First-principles data

Si: silicon with 1 Ge and 1 Sb added, and 3 Si removed, in charge state −1, structure 55f95a / r2SCAN / energy relative to the starting structure: -1.38 eV